Computed values

- cesium dichloroiodate (No. 166), electrons in the conduction band: r²SCAN + SOC thermoelectric power at 300 K and a carrier density of 1e+18 cm⁻³ -656 uV/K, thermoelectric power at 300 K and a carrier density of 1e+19 cm⁻³ -459 uV/K, thermoelectric power at 300 K and a carrier density of 1e+20 cm⁻³ -270 uV/K, thermoelectric power at 300 K and a carrier density of 1e+21 cm⁻³ -132 uV/K
- YCu2ScO4 (P-3m1), electrons: r²SCAN + SOC thermoelectric power at 300 K and a carrier density of 1e+18 cm⁻³ -602 uV/K, thermoelectric power at 300 K and a carrier density of 1e+19 cm⁻³ -404 uV/K, thermoelectric power at 300 K and a carrier density of 1e+20 cm⁻³ -214 uV/K, thermoelectric power at 300 K and a carrier density of 1e+21 cm⁻³ -69 uV/K
- Ca2ZnAsN (P21/m), holes: HSE06 + SOC thermoelectric power at 300 K and a carrier density of 1e+18 cm⁻³ 409 uV/K, thermoelectric power at 300 K and a carrier density of 1e+19 cm⁻³ 220 uV/K, thermoelectric power at 300 K and a carrier density of 1e+20 cm⁻³ 79 uV/K, thermoelectric power at 300 K and a carrier density of 1e+21 cm⁻³ 19 uV/K
- Lu3TaO7 (P-1), holes: HSE06 + SOC thermoelectric power at 300 K and a carrier density of 1e+18 cm⁻³ 637 uV/K, thermoelectric power at 300 K and a carrier density of 1e+19 cm⁻³ 440 uV/K, thermoelectric power at 300 K and a carrier density of 1e+20 cm⁻³ 252 uV/K, thermoelectric power at 300 K and a carrier density of 1e+21 cm⁻³ 97 uV/K
- CdAsP (No. 24), hole-type charge carriers: HSE06 + SOC thermoelectric power at 300 K and a carrier density of 1e+18 cm⁻³ 512 uV/K, thermoelectric power at 300 K and a carrier density of 1e+19 cm⁻³ 317 uV/K, thermoelectric power at 300 K and a carrier density of 1e+20 cm⁻³ 141 uV/K, thermoelectric power at 300 K and a carrier density of 1e+21 cm⁻³ 34 uV/K
- Ca₅Nb₄O₁₅ (No. 164), electrons in the conduction band: HSE06 + SOC thermoelectric power at 300 K and a carrier density of 1e+18 cm⁻³ -591 uV/K, thermoelectric power at 300 K and a carrier density of 1e+19 cm⁻³ -399 uV/K, thermoelectric power at 300 K and a carrier density of 1e+20 cm⁻³ -244 uV/K, thermoelectric power at 300 K and a carrier density of 1e+21 cm⁻³ -121 uV/K
- LuCuO₂ (No. 194), electrons in the conduction band: r²SCAN + SOC thermoelectric power at 300 K and a carrier density of 1e+18 cm⁻³ -450 uV/K, thermoelectric power at 300 K and a carrier density of 1e+19 cm⁻³ -256 uV/K, thermoelectric power at 300 K and a carrier density of 1e+20 cm⁻³ -91 uV/K, thermoelectric power at 300 K and a carrier density of 1e+21 cm⁻³ -57 uV/K
- LiBa₂Si₃ (No. 70), hole-type charge carriers: HSE06 + SOC thermoelectric power at 300 K and a carrier density of 1e+18 cm⁻³ 575 uV/K, thermoelectric power at 300 K and a carrier density of 1e+19 cm⁻³ 416 uV/K, thermoelectric power at 300 K and a carrier density of 1e+20 cm⁻³ 221 uV/K, thermoelectric power at 300 K and a carrier density of 1e+21 cm⁻³ 48 uV/K
- PdP₂O₆ (No. 53), hole-type charge carriers: r²SCAN + SOC (remark: The holes are so heavy that they may hop rather than move in bands, which the calculation assumes) thermoelectric power at 300 K and a carrier density of 1e+18 cm⁻³ 782 uV/K, thermoelectric power at 300 K and a carrier density of 1e+19 cm⁻³ 583 uV/K, thermoelectric power at 300 K and a carrier density of 1e+20 cm⁻³ 385 uV/K, thermoelectric power at 300 K and a carrier density of 1e+21 cm⁻³ 187 uV/K
- chalcopyrite CdSnAs2 (I-42d), holes: r²SCAN + SOC (remark: The undoped crystal's own electrons and holes change the coefficient by 10 μV/K or more up to 10¹⁹ per cm³ at 300 K, up to 10¹⁹ at 600 K and up to 10²⁰ at 900 K, and the second set's often at heavier doping and lower temperature too. Those values, of which some even have their sign reversed, hang on the gap, and on giving electrons and holes the same relaxation time. r2SCAN usually makes a gap too narrow. HSE06 gives these bands a gap of 0.25 eV) thermoelectric power at 300 K and a carrier density of 1e+18 cm⁻³ 34 uV/K, thermoelectric power at 300 K and a carrier density of 1e+19 cm⁻³ 199 uV/K, thermoelectric power at 300 K and a carrier density of 1e+20 cm⁻³ 101 uV/K, thermoelectric power at 300 K and a carrier density of 1e+21 cm⁻³ 42 uV/K
- Bi(SO₄)F (No. 12), hole-type charge carriers: r²SCAN + SOC thermoelectric power at 300 K and a carrier density of 1e+18 cm⁻³ 681 uV/K, thermoelectric power at 300 K and a carrier density of 1e+19 cm⁻³ 483 uV/K, thermoelectric power at 300 K and a carrier density of 1e+20 cm⁻³ 286 uV/K, thermoelectric power at 300 K and a carrier density of 1e+21 cm⁻³ 99 uV/K
- YPS (No. 62), hole-type charge carriers: HSE06 + SOC thermoelectric power at 300 K and a carrier density of 1e+18 cm⁻³ 575 uV/K, thermoelectric power at 300 K and a carrier density of 1e+19 cm⁻³ 378 uV/K, thermoelectric power at 300 K and a carrier density of 1e+20 cm⁻³ 187 uV/K, thermoelectric power at 300 K and a carrier density of 1e+21 cm⁻³ 65 uV/K
- sodium aluminum dioxide (No. 33), electrons in the conduction band: r²SCAN + SOC thermoelectric power at 300 K and a carrier density of 1e+18 cm⁻³ -387 uV/K, thermoelectric power at 300 K and a carrier density of 1e+19 cm⁻³ -198 uV/K, thermoelectric power at 300 K and a carrier density of 1e+20 cm⁻³ -61 uV/K
- CuAlTeSe (Cc), holes: HSE06 + SOC thermoelectric power at 300 K and a carrier density of 1e+18 cm⁻³ 422 uV/K, thermoelectric power at 300 K and a carrier density of 1e+19 cm⁻³ 239 uV/K, thermoelectric power at 300 K and a carrier density of 1e+20 cm⁻³ 118 uV/K, thermoelectric power at 300 K and a carrier density of 1e+21 cm⁻³ 53 uV/K
- ZnAl₂SeS₃ (No. 1), electrons in the conduction band: HSE06 + SOC thermoelectric power at 300 K and a carrier density of 1e+18 cm⁻³ -373 uV/K, thermoelectric power at 300 K and a carrier density of 1e+19 cm⁻³ -190 uV/K, thermoelectric power at 300 K and a carrier density of 1e+20 cm⁻³ -93 uV/K, thermoelectric power at 300 K and a carrier density of 1e+21 cm⁻³ -33 uV/K
- Li₆MoN₄ (No. 137), electrons in the conduction band: r²SCAN + SOC thermoelectric power at 300 K and a carrier density of 1e+18 cm⁻³ -641 uV/K, thermoelectric power at 300 K and a carrier density of 1e+19 cm⁻³ -443 uV/K, thermoelectric power at 300 K and a carrier density of 1e+20 cm⁻³ -250 uV/K, thermoelectric power at 300 K and a carrier density of 1e+21 cm⁻³ -89 uV/K
- Ag₂ZrTe₃ (No. 12), electrons in the conduction band: r²SCAN + SOC (remark: The undoped crystal's own electrons and holes change the coefficient by 10 μV/K or more up to 10¹⁹ per cm³ at 600 K and up to 10²⁰ at 900 K, and the second set's often at heavier doping and lower temperature too. Those values, of which some even have their sign reversed, hang on the gap, and on giving electrons and holes the same relaxation time. r2SCAN usually makes a gap too narrow. HSE06 gives these bands a gap of 0.77 eV) thermoelectric power at 300 K and a carrier density of 1e+18 cm⁻³ -596 uV/K, thermoelectric power at 300 K and a carrier density of 1e+19 cm⁻³ -397 uV/K, thermoelectric power at 300 K and a carrier density of 1e+20 cm⁻³ -197 uV/K, thermoelectric power at 300 K and a carrier density of 1e+21 cm⁻³ -18 uV/K
- Ag₂HfAs₂O₆ (No. 12), hole-type charge carriers: r²SCAN + SOC thermoelectric power at 300 K and a carrier density of 1e+18 cm⁻³ 505 uV/K, thermoelectric power at 300 K and a carrier density of 1e+19 cm⁻³ 310 uV/K, thermoelectric power at 300 K and a carrier density of 1e+20 cm⁻³ 134 uV/K, thermoelectric power at 300 K and a carrier density of 1e+21 cm⁻³ 43 uV/K
- alpha-quartz silicon(IV) oxide, electrons in the conduction band: HSE06 + SOC thermoelectric power at 300 K and a carrier density of 1e+18 cm⁻³ -403 uV/K, thermoelectric power at 300 K and a carrier density of 1e+19 cm⁻³ -212 uV/K, thermoelectric power at 300 K and a carrier density of 1e+20 cm⁻³ -68 uV/K
- Ge₃Te₂Se (No. 156), hole-type charge carriers: r²SCAN + SOC (remark: The undoped crystal's own electrons and holes change the coefficient by 10 μV/K or more up to 10¹⁸ per cm³ at 600 K and up to 10¹⁹ at 900 K, and the second set's often at heavier doping and lower temperature too. Those values, of which some even have their sign reversed, hang on the gap, and on giving electrons and holes the same relaxation time. r2SCAN usually makes a gap too narrow. HSE06 gives these bands a gap of 0.57 eV) thermoelectric power at 300 K and a carrier density of 1e+18 cm⁻³ 443 uV/K, thermoelectric power at 300 K and a carrier density of 1e+19 cm⁻³ 251 uV/K, thermoelectric power at 300 K and a carrier density of 1e+20 cm⁻³ 98 uV/K, thermoelectric power at 300 K and a carrier density of 1e+21 cm⁻³ 40 uV/K
- TlErS₂ (No. 166), electrons in the conduction band: r²SCAN + SOC thermoelectric power at 300 K and a carrier density of 1e+18 cm⁻³ -601 uV/K, thermoelectric power at 300 K and a carrier density of 1e+19 cm⁻³ -403 uV/K, thermoelectric power at 300 K and a carrier density of 1e+20 cm⁻³ -210 uV/K, thermoelectric power at 300 K and a carrier density of 1e+21 cm⁻³ -62 uV/K
- lanthanum dioxide carbonate (No. 15), hole-type charge carriers: r²SCAN + SOC thermoelectric power at 300 K and a carrier density of 1e+18 cm⁻³ 657 uV/K, thermoelectric power at 300 K and a carrier density of 1e+19 cm⁻³ 459 uV/K, thermoelectric power at 300 K and a carrier density of 1e+20 cm⁻³ 265 uV/K, thermoelectric power at 300 K and a carrier density of 1e+21 cm⁻³ 92 uV/K
- PdPtS₂ (No. 47), electrons in the conduction band: r²SCAN + SOC (remark: The undoped crystal's own electrons and holes change the coefficient by 10 μV/K or more up to 10¹⁹ per cm³ at 300 K, up to 10²⁰ at 600 K and up to 10²⁰ at 900 K, and the second set's often at heavier doping and lower temperature too. Those values, of which some even have their sign reversed, hang on the gap, and on giving electrons and holes the same relaxation time. r2SCAN usually makes a gap too narrow. HSE06 gives these bands a gap of 0.96 eV) thermoelectric power at 300 K and a carrier density of 1e+18 cm⁻³ -93 uV/K, thermoelectric power at 300 K and a carrier density of 1e+19 cm⁻³ -293 uV/K, thermoelectric power at 300 K and a carrier density of 1e+20 cm⁻³ -134 uV/K, thermoelectric power at 300 K and a carrier density of 1e+21 cm⁻³ -36 uV/K
- HgCdSe₂ (No. 31), hole-type charge carriers: r²SCAN + SOC (remark: The undoped crystal's own electrons and holes change the coefficient by 10 μV/K or more up to 10¹⁸ per cm³ at 300 K, up to 10¹⁹ at 600 K and up to 10²⁰ at 900 K, and the second set's often at heavier doping and lower temperature too. Those values, of which some even have their sign reversed, hang on the gap, and on giving electrons and holes the same relaxation time. r2SCAN usually makes a gap too narrow. HSE06 gives these bands a gap of 0.56 eV) thermoelectric power at 300 K and a carrier density of 1e+18 cm⁻³ 195 uV/K, thermoelectric power at 300 K and a carrier density of 1e+19 cm⁻³ 268 uV/K, thermoelectric power at 300 K and a carrier density of 1e+20 cm⁻³ 128 uV/K, thermoelectric power at 300 K and a carrier density of 1e+21 cm⁻³ 48 uV/K
- LiAsSe₂ (No. 9), electrons in the conduction band: HSE06 + SOC thermoelectric power at 300 K and a carrier density of 1e+18 cm⁻³ -501 uV/K, thermoelectric power at 300 K and a carrier density of 1e+19 cm⁻³ -306 uV/K, thermoelectric power at 300 K and a carrier density of 1e+20 cm⁻³ -129 uV/K, thermoelectric power at 300 K and a carrier density of 1e+21 cm⁻³ -29 uV/K
- InAl7N8 (Cm), holes: r²SCAN + SOC thermoelectric power at 300 K and a carrier density of 1e+18 cm⁻³ 676 uV/K, thermoelectric power at 300 K and a carrier density of 1e+19 cm⁻³ 479 uV/K, thermoelectric power at 300 K and a carrier density of 1e+20 cm⁻³ 289 uV/K, thermoelectric power at 300 K and a carrier density of 1e+21 cm⁻³ 137 uV/K
- In4Sn3O12 (P1), holes: r²SCAN + SOC (remark: The holes are so heavy that they may hop rather than move in bands, which the calculation assumes) thermoelectric power at 300 K and a carrier density of 1e+18 cm⁻³ 768 uV/K, thermoelectric power at 300 K and a carrier density of 1e+19 cm⁻³ 570 uV/K, thermoelectric power at 300 K and a carrier density of 1e+20 cm⁻³ 372 uV/K, thermoelectric power at 300 K and a carrier density of 1e+21 cm⁻³ 175 uV/K
- melilite-type dibarium magnesium disilicate, hole-type charge carriers: r²SCAN + SOC (remark: The holes are so heavy that they may hop rather than move in bands, which the calculation assumes) thermoelectric power at 300 K and a carrier density of 1e+18 cm⁻³ 779 uV/K, thermoelectric power at 300 K and a carrier density of 1e+19 cm⁻³ 581 uV/K, thermoelectric power at 300 K and a carrier density of 1e+20 cm⁻³ 382 uV/K, thermoelectric power at 300 K and a carrier density of 1e+21 cm⁻³ 182 uV/K
- Ag2Te (P212121), holes: r²SCAN + SOC (remark: The undoped crystal's own electrons and holes change the coefficient by 10 μV/K or more up to 10²⁰ per cm³ at 300 K, up to 10²⁰ at 600 K and up to 10²⁰ at 900 K, and the second set's often at heavier doping and lower temperature too. Those values, of which some even have their sign reversed, hang on the overlap, and on giving electrons and holes the same relaxation time. r2SCAN can close a real gap. HSE06 gives these bands no gap) thermoelectric power at 300 K and a carrier density of 1e+18 cm⁻³ 2 uV/K, thermoelectric power at 300 K and a carrier density of 1e+19 cm⁻³ 8 uV/K, thermoelectric power at 300 K and a carrier density of 1e+20 cm⁻³ 34 uV/K, thermoelectric power at 300 K and a carrier density of 1e+21 cm⁻³ 34 uV/K
- HgCdS2 (Pna21), holes: r²SCAN + SOC (remark: The undoped crystal's own electrons and holes change the coefficient by 10 μV/K or more up to 10¹⁹ per cm³ at 900 K, and the second set's often at heavier doping and lower temperature too. Those values hang on the gap, and on giving electrons and holes the same relaxation time. r2SCAN usually makes a gap too narrow. HSE06 gives these bands a gap of 1.33 eV) thermoelectric power at 300 K and a carrier density of 1e+18 cm⁻³ 556 uV/K, thermoelectric power at 300 K and a carrier density of 1e+19 cm⁻³ 361 uV/K, thermoelectric power at 300 K and a carrier density of 1e+20 cm⁻³ 181 uV/K, thermoelectric power at 300 K and a carrier density of 1e+21 cm⁻³ 61 uV/K
- LaAgPb (No. 186), hole-type charge carriers: r²SCAN + SOC (remark: The undoped crystal's own electrons and holes change the coefficient by 10 μV/K or more up to 10²⁰ per cm³ at 300 K, up to 10²⁰ at 600 K and up to 10²⁰ at 900 K, and the second set's often at heavier doping and lower temperature too. Those values, of which some even have their sign reversed, hang on the overlap, and on giving electrons and holes the same relaxation time. r2SCAN can close a real gap) thermoelectric power at 300 K and a carrier density of 1e+18 cm⁻³ -39 uV/K, thermoelectric power at 300 K and a carrier density of 1e+19 cm⁻³ -38 uV/K, thermoelectric power at 300 K and a carrier density of 1e+20 cm⁻³ -10 uV/K, thermoelectric power at 300 K and a carrier density of 1e+21 cm⁻³ 29 uV/K
- schafarzikite-type zinc antimonite, electrons in the conduction band: r²SCAN + SOC thermoelectric power at 300 K and a carrier density of 1e+18 cm⁻³ -638 uV/K, thermoelectric power at 300 K and a carrier density of 1e+19 cm⁻³ -440 uV/K, thermoelectric power at 300 K and a carrier density of 1e+20 cm⁻³ -245 uV/K, thermoelectric power at 300 K and a carrier density of 1e+21 cm⁻³ -74 uV/K